- Ge1 Hf1 O8 Sn2 (Imm2): LDA directional harmonic mean hole mass ⟨1/mh*⟩⁻¹ 1.524 m0
- Au1 Br1 Cs2 (R-3m): PBEsol (remark: doubtful) directional harmonic mean hole mass ⟨1/mh*⟩⁻¹ 2.109 m0
- Ca3Zn3BiSb2H3 (R3): LDA directional harmonic mean hole mass ⟨1/mh*⟩⁻¹ 0.157 m0, isotropic shear modulus μ (Hill approximation) 34.04 GPa, modulus of elasticity (Hill average) 84.53 GPa, highest phonon frequency at q = 0 for the cell used in the calculation 1459 cm^-1, mixing energy relative to CaZnSbH and CaZnBiH in the P3m1 structure 0.788 meV per atom, ν (Hill average) 0.241
- CaHgO2 (P63/mmc): r2SCAN directional harmonic mean hole mass ⟨1/mh*⟩⁻¹ 1.223 m0
- Al2 S2 Se3 Zn2 (P-3m1): rVV10 directional harmonic mean hole mass ⟨1/mh*⟩⁻¹ 0.416 m0, isotropic shear modulus μ (Hill approximation) 21.40 GPa, modulus of elasticity (Hill average) 55.07 GPa, elastic tensor component C11 100.5 GPa, elastic tensor component C12 37.73 GPa
- Bi6S2Se2Te5 (C2/m): rVV10 directional harmonic mean hole mass ⟨1/mh*⟩⁻¹ 0.172 m0, isotropic shear modulus μ (Hill approximation) 18.04 GPa, modulus of elasticity (Hill average) 45.52 GPa, ν (Hill average) 0.262
- C1 F2 N2 Sr2 (P-3m1): optPBE-vdW (remark: doubtful) directional harmonic mean hole mass ⟨1/mh*⟩⁻¹ 6.206 m0
- Lu1 O8 Ta1 Ti2 (I-4m2): mTASK (remark: doubtful) directional harmonic mean hole mass ⟨1/mh*⟩⁻¹ 1.714 m0
- Bi2 Ca1 O6 (P-31m): mBJ directional harmonic mean hole mass ⟨1/mh*⟩⁻¹ 4.956 m0
- Na1 P1 Pt1 S4 (I4/mcm): r2SCAN directional harmonic mean hole mass ⟨1/mh*⟩⁻¹ 1.439 m0, highest phonon frequency at q = 0 for the cell used in the calculation 577.6 cm^-1
- zinc tantalate (Imm2): GAM directional harmonic mean hole mass ⟨1/mh*⟩⁻¹ 1.724 m0
- Sb2 Si1 Zn1 (Pna2_1): AM05 directional harmonic mean hole mass ⟨1/mh*⟩⁻¹ 0.108 m0
- Bi1 Na1 S1 Se1 (R3m): r2SCAN (remark: doubtful) directional harmonic mean hole mass ⟨1/mh*⟩⁻¹ 0.791 m0
- At6 F3 La2 Y1 (Cm): r2SCAN+D3(BJ) directional harmonic mean hole mass ⟨1/mh*⟩⁻¹ 0.528 m0, highest phonon frequency at q = 0 for the cell used in the calculation 267.6 cm^-1, mixing energy relative to LaFAt2 and YFAt2 in the R3m structure 4.087 meV per atom
- Li2HgSnSeTe3 (Cm): PBEsol directional harmonic mean hole mass ⟨1/mh*⟩⁻¹ 0.253 m0, isotropic shear modulus μ (Hill approximation) 10.26 GPa, modulus of elasticity (Hill average) 27.50 GPa, ν (Hill average) 0.340, longitudinal sound speed in the polycrystalline material 2.782 km/s
- In1 Sc1 Te3 (Cmc2_1): r2SCAN+D3(BJ) directional harmonic mean hole mass ⟨1/mh*⟩⁻¹ 0.413 m0
- Ba1 Cd1 O6 Sr1 Te1 (Cm): HSE06 (remark: doubtful) directional harmonic mean hole mass ⟨1/mh*⟩⁻¹ 2.002 m0
- ordered Al0.75In0.25O (Amm2): PBEsol+D3(BJ)-ATM directional harmonic mean hole mass ⟨1/mh*⟩⁻¹ 0.965 m0, highest phonon frequency at q = 0 for the cell used in the calculation 710.0 cm^-1
- Cl6 Na2 Pb1 Sr1 (R3): r2SCAN+SOC (remark: doubtful) directional harmonic mean hole mass ⟨1/mh*⟩⁻¹ 9.162 m0
- Be2 F5 Rb1 (C2): optB88-vdW (remark: doubtful) directional harmonic mean hole mass ⟨1/mh*⟩⁻¹ 4.539 m0
- Mg3ZnSe4 (Amm2): LDA directional harmonic mean hole mass ⟨1/mh*⟩⁻¹ 0.655 m0, mixing energy relative to MgSe and ZnSe in the P42/mnm structure 16.34 meV per atom
- ordered LaLuS2Te0.5Se0.5 (C2): PBEsol (remark: doubtful) directional harmonic mean hole mass ⟨1/mh*⟩⁻¹ 0.850 m0
- F1 In1 Se1 (P6_3mc): rMGGAC directional harmonic mean hole mass ⟨1/mh*⟩⁻¹ 0.334 m0
- BaSrPdPtH8 (Cm): LDA directional harmonic mean hole mass ⟨1/mh*⟩⁻¹ 0.602 m0
- potassium azide (P4/mmm): PBEsol directional harmonic mean hole mass ⟨1/mh*⟩⁻¹ 1.961 m0, elastic tensor component C11 39.72 GPa, elastic tensor component C12 5.16 GPa, elastic tensor component C13 10.55 GPa, elastic tensor component C33 92.54 GPa
- YAlCl6 (C2): rVV10 (remark: doubtful) directional harmonic mean hole mass ⟨1/mh*⟩⁻¹ 1.592 m0
- NiSiO3 (R3c): r2SCAN directional harmonic mean hole mass ⟨1/mh*⟩⁻¹ 2.421 m0, maximum spin magnetic moment on a single atom 1.656 Bohr magnetons
- scandium phosphate (Cmmm): PBEsol directional harmonic mean hole mass ⟨1/mh*⟩⁻¹ 1.913 m0, isotropic shear modulus μ (Hill approximation) 127.0 GPa, modulus of elasticity (Hill average) 321.2 GPa, ν (Hill average) 0.264, longitudinal sound speed in the polycrystalline material 9.879 km/s
- HfTiN2O (I4mm): WC (remark: doubtful) directional harmonic mean hole mass ⟨1/mh*⟩⁻¹ 0.527 m0
- ordered K1.5Na0.5HOCl (Pm): r2SCAN (remark: doubtful) directional harmonic mean hole mass ⟨1/mh*⟩⁻¹ 3.543 m0
- Ag1 Li1 S1 (Cmme): r2SCAN directional harmonic mean hole mass ⟨1/mh*⟩⁻¹ 0.504 m0
- Au1 Na1 S2 (C2/m): TM directional harmonic mean hole mass ⟨1/mh*⟩⁻¹ 0.524 m0